{"formula": "BH₃ adsorbed on monolayer MoS₂ (freestanding)", "case": "molecular adsorption, coverage 0.72 nm⁻²", "xc": "r²SCAN+rVV10", "shortest bond from adsorbate B to surface S [Å]": 1.95, "largest change in B-H bond length on adsorption [Å]": 0.015}